Computed values

hybrid DFT (HSE06) run on oxygen vacancy (V_O) in a-In2O3, structure 7, 180 atoms per cell (remark: a learned potential made the glass; not checked against measurements; the RPA puts such levels lower in energy) finished: energy of the conduction band minimum relative to the (+2/0) transition level, between each charge state's most favourable site = -0.40 eV
DFT (r2SCAN) run on melt-quenched amorphous InGaZnO4 (quench rate 3 K/ps), Zn atom (bonded to 4 O; 3.31 Å from the defect) at an O vacancy holding one H (charge -1; as H on metal; the missing O was bonded to 1 In, 1 Ga and 2 Zn; nearest metals Zn at 1.6 Å, Zn at 1.9 Å, Ga at 2.2 Å, In at 2.6 Å and Ga at 3.0 Å) (remark: such values missed their lab check; a learned potential made the glass; metals trap two of the electrons, and in HSE06 such forms are almost never as stable as charge +1; the sign means little, as η is near 1) finished: ⁶⁷Zn C_Q = 25.1 MHz, asymmetry ηQ of the quadrupole coupling tensor = 0.91
transition-state theory with Eckart tunneling on CCSD(T)//ωB97X-D3(BJ) run on vapor-phase oxidative addition (OA) step PtCl2(CO)2 + H2O → PtH(OH)Cl2(CO)2 (remark: the same calculation in ωB97M-V missed its lab check on rates; may be far slower at low pressure; its basis overbinds saddles with such heavy atoms, so the barrier is probably too low) finished: log₁₀ of the rate coefficient in cm³ molecule⁻¹ s⁻¹ at 100 °C in the high-pressure limit = -49.8, log₁₀ of the rate coefficient in cm³ molecule⁻¹ s⁻¹ at 200 °C in the high-pressure limit = -42.2, log₁₀ of the rate coefficient in cm³ molecule⁻¹ s⁻¹ at 300 °C in the high-pressure limit = -37.1, log₁₀ of the rate coefficient in cm³ molecule⁻¹ s⁻¹ at 400 °C in the high-pressure limit = -33.5
r2SCAN+rVV10 run on Gd-substituted wurtzite AlN (33.3% cation-site substitution), (0001) film, 0% biaxial strain, one Al32Gd16N48 SQS finished: ECN of Al = 3.9, average bond distance of Al to its bonded neighbors = 1.924 Å, ECN of Gd = 4.0, average bond distance of Gd to its bonded neighbors = 2.258 Å, ECN of N = 3.3, average bond distance of N to its bonded neighbors = 1.966 Å
DFT (PBEsol) run on Al3Li (Pm-3m), interstitial Cl (remark: not checked against measurements; a host atom left its site as it relaxed) finished: defect formation energy relative to the lowest-energy Cl site at the Al-rich limit where a native defect becomes spontaneous = 1.29 eV, defect formation energy relative to the lowest-energy Cl site at the Li-rich limit where a native defect becomes spontaneous = 1.40 eV, relative formation energy of Cl (most stable site = 0) at chemical potentials midway between the two limits = 1.35 eV
r2SCAN-D4/SMD//B3LYP-D4 run on neutral aqueous hydrolysis of Ga(OH)2(H2O)–AsH2 (a cluster mimicking GaAs) at the Ga–As bond, hydrolysis pathway, in pure water, 2 extra water molecules treated explicitly (remark: this method missed its lab check; the metal has fewer neighbors than in many solids, so may react far more easily than its film; the metal may hold too few waters; ωB97M-V's barriers on metals are below measured ones) finished: overall free-energy barrier ΔG‡ (25 °C, largest climb from the reactants or any earlier minimum) = 66.4 kJ mol⁻¹, log10(k_Eyring/s⁻¹) per bond at 25 °C in pure water = 1.2
B2GP-PLYP-D3(BJ)//ωB97X-D3(BJ) run on gaseous Cl2, name: chlorine (remark: not checked against measurements) finished: VEA = 0.73 eV, vertical detachment energy (VDE) of the anion = 4.29 eV
r2SCAN+rVV10 run on free-standing defect-free H-phase MoS2 monolayer with one Pd adatom, at 6% biaxial tensile strain, at its adsorption site finished: electrons lost by Pd according to Bader charge analysis = 0.23 e, Hirshfeld magnetic moment of Pd = 0.00 μ_B, total spin moment of the cell = 0 μ_B, d_min(Pd–S) = 2.35 Å, d_min(Pd–Mo) = 2.68 Å
optB88-vdW//rev-vdW-DF2 run on the reaction Ta(CH3)3Cl2* → Ta(CH3)3Cl* + Cl* on Si-terminated TaSi2(10-12) (remark: the same calculation in rev-vdW-DF2 missed its lab check) finished: activation energy from the adsorbed reactant = 0.24 eV, transition-state energy referenced to the vapour-phase reactant = -0.85 eV
DFT (LDA) run on polar orthorhombic (Pca21) ZrO2 with Ce on 12.5% of the cation sites, with the dopants filling adjacent cation planes in turn, normal to the polar phase's b axis, stress-free, Zr28Ce4O64 cell, single domain, axis 1 the long one and 3 along the polarization as counted from fluorite (remark: not checked against measurements) finished: piezoelectric modulus e33 = -1.81 C/m2, piezoelectric modulus e31 = -0.50 C/m2, piezoelectric modulus e32 = -1.32 C/m2, piezoelectric modulus e15 = -0.05 C/m2, piezoelectric modulus e24 = 0.80 C/m2
DFT (r2SCAN) run on grain-boundary Al in fcc Cu (Σ27 symmetric tilt, (115) plane, [1-10] axis), X_Cu substitutional at the GB, distance to GB plane 0.3 Å, one X atom per 1.00 nm² (remark: this method missed its lab check) finished: solute segregation energy, referenced to a substitutional site in bulk Cu (negative values favour segregation) = 0.01 eV
transition-state theory on HSE06-D3(BJ)//r2SCAN+rVV10 run on α-cristobalite SiO2(101) with 4.9 single silanols per nm², reaction aniline → NHPh* + H* (by N-H scission, opening one of the surface's Si-O bonds), 1.63 nm² cell, gas at 10 Pa (remark: r2SCAN+rVV10 missed its lab check on sticking probabilities; the product can fall back, so it assumes a further step that takes 1 s; with estimated vibrations) finished: log10 of the net rate per site in s⁻¹ at 150 °C, ignoring competing reactions = -21.9, log10 of the net rate per site in s⁻¹ at 250 °C, ignoring competing reactions = -20.5, log10 of the net rate per site in s⁻¹ at 350 °C, ignoring competing reactions = -19.6, log10 of the net rate per site in s⁻¹ at 450 °C, ignoring competing reactions = -18.9
r2SCAN + harmonic transition-state theory run on V_O near the m-HfO2(001)/a-SiO2 interface, 1.5 Å into the monoclinic HfO2 from interface 1, total charge +2, reaction: H in the O vacancy + H on a nearby anion → the vacancy + H2 (remark: one path at one site in one model; only H's modes are counted; no tunnelling; not checked against measurements) finished: forward kinetic isotope effect, kH/kD, at 125 °C = 2.2, forward kinetic isotope effect, kH/kD, at 400 °C = 1.8, kH/kD for the reverse reaction at 125 °C = 1.6, kH/kD for the reverse reaction at 400 °C = 1.7
DFT (r2SCAN) run on monoclinic HfO2, tellurium substituting for oxygen (Te_{O}), O site, CN = 3 (Hf), d_avg = 2.08 Å, M = 1 μB (q = +1), 0 μB (q = 0) (remark: it has rearranged away from the named sites; one charge is never the lowest (negative U); such barriers missed their lab check, and real ones can be far lower) finished: classical electron-capture energy barrier from the crossing of the configuration-coordinate curves, initial charge +1 = 0.54 eV, non-radiative electron-capture barrier by Marcus theory, starting from charge state +1 = 0.68 eV
CCSD(T)//ωB97X-D3(BJ) run on the gas-phase dissociative ionization e⁻ + BaI2 → BaI⁺ + I + 2 e⁻ (remark: not checked against measurements) finished: thermodynamic threshold (T = 0 K) = 8.78 eV
DFT (r2SCAN) run on Ge-substituted ZnO (P63mc, Zn-site dopant fraction 2.08%, dopant density 8.8×10²⁰ cm⁻³), neutral dopants arranged periodically, fixed undoped r2SCAN cell, without spin-orbit interaction (remark: not checked against measurements) finished: EF relative to the CB edge (undoped host, rigid bands, equal number of added electrons) = 1.471 eV, DOS(EF) of the pristine host under equivalent rigid-band electron doping = 2.6e+21 per eV per cm³